| Crystal | Space group | Functional | Result |
|---|---|---|---|
| Ba2Au3Zn4Ga | P-4m2 | r2SCAN | Re ε$_r$ at 633 nm wavelength -12; Im(ε) at 633 nm 18 |
| orthorhombic Y$_5$Mg$_4$Pt$_2$ | Pbam | r2SCAN | distance between the nearest yttrium and platinum atoms 2.83 Å; distance between the nearest magnesium and platinum atoms 2.90 Å; distance between the nearest yttrium and magnesium atoms 3.24 Å |
| ZnGaAl | I4mm | r2SCAN | EFG V$_{zz}$ (Zn) -0.58 ×10²¹ V/m²; electric field gradient asymmetry η at the zinc nucleus 0.00; magnitude of the Zn quadrupole coupling constant 1.71 MHz; highest zero-field quadrupole resonance frequency of the Zn nuclei 0.512 MHz; EFG V$_{zz}$ (Ga) -1.21 ×10²¹ V/m²; electric field gradient asymmetry η at the gallium nucleus 0.00 |
| rhombohedral Yb$_2$(CN$_2$)$_3$ | R$\bar{3}$c | r2SCAN | number of electrons in occupied 5d states per Yb atom 1.2; VBM-referenced center of mass of the occupied Yb 5d partial DOS -4.00 eV; number of electrons in occupied 4f states per Yb atom 13.1; VBM-referenced center of mass of the occupied Yb 4f partial DOS -1.60 eV; number of electrons in occupied 2p states per C atom 1.9; VBM-referenced center of mass of the occupied C 2p partial DOS -4.70 eV |
| BaOsTeO6 | P312 | r2SCAN | EFG V$_{zz}$ (Ba) -10.5 ×10²¹ V/m²; electric field gradient asymmetry η at the barium nucleus 0.00; magnitude of the Ba quadrupole coupling constant 60.1 MHz; highest zero-field quadrupole resonance frequency of the Ba nuclei 30.0 MHz; EFG V$_{zz}$ (Te) 7.00 ×10²¹ V/m²; electric field gradient asymmetry η at the tellurium nucleus 0.00 |
| orthorhombic BaCr$_{10}$O$_{15}$ | Cmce | r2SCAN+U | separation of the two highest valence bands in the VBM spin channel 0.00 eV |
| tetragonal TaVPt$_2$ | P4/mmm | r2SCAN | EFG V$_{zz}$ (V) 1.12 ×10²¹ V/m²; electric field gradient asymmetry η at the vanadium nucleus 0.00; magnitude of the V quadrupole coupling constant 1.41 MHz; highest zero-field quadrupole resonance frequency of the V nuclei 0.301 MHz |
| monoclinic C$_{12}$H$_{12}$N$_6$O$_2$ | P2$_1$/c | r2SCAN+rVV10 | formation energy 0.0 eV per atom |
| CeIr3 | P63/mmc | r2SCAN | net spin magnetic moment including spin–orbit interaction 0.08 μB per formula unit |
| ScCuSi2 | Cmcm | r2SCAN | DOS(E$_F$) 0.18 per eV per atom |
| tetragonal RbLuTe$_4$ | P4/nbm | r2SCAN+rVV10 | EFG V$_{zz}$ (Rb) -1.86 ×10²¹ V/m²; electric field gradient asymmetry η at the rubidium nucleus 0.00; magnitude of the Rb quadrupole coupling constant 6.01 MHz; highest zero-field quadrupole resonance frequency of the Rb nuclei 3.01 MHz; EFG V$_{zz}$ (Lu) 4.77 ×10²¹ V/m²; electric field gradient asymmetry η at the lutetium nucleus 0.00 |
| monoclinic Sr$_2$GaGeP | P2$_1$/m | r2SCAN+rVV10 shifted to the HSE06 gap | n(0) 3.60; electronic contribution to the dielectric constant 13.0; refractive index at a wavelength of 589 nm 3.36; Δn (long-wavelength limit) 1.075; birefringence Δn at 589 nm 0.739; direct optical absorption onset E$_{onset}$ at 1 μm⁻¹ 1.11 eV |